At the transition-state theory on rev-vdW-DF2//r2SCAN+rVV10 (no better than guessing on published processes) level, the initial uptake of RuO4 after the inhibitor hexafluoroacetylacetone (enol) (100 Pa; a layer with a one-molecule gap in each cell wherever it stays) on pristine Cu(111) against a methylated amorphous SiO₂ model of SiOCH bearing 2.8 Si-CH₃ and 1.4 OH groups per nm² (precursor pressure of 10 Pa) (remark: this method missed its lab check on sticking probabilities; first steps on ideal surfaces, not a film's selectivity; one patch of a glass that a learned potential made; the slab may have a lower form; this approach missed its lab check on selectivity; uptake on Cu(111) may be too high; uptake on SiOCH may be too low) shows a lg of the substrate-to-substrate uptake rate ratio, Cu(111) divided by SiOCH, T = 150 °C of 13.8, a lg of the substrate-to-substrate uptake rate ratio, Cu(111) divided by SiOCH, T = 250 °C of 11.9 and a lg of the substrate-to-substrate uptake rate ratio, Cu(111) divided by SiOCH, T = 350 °C of 10.6.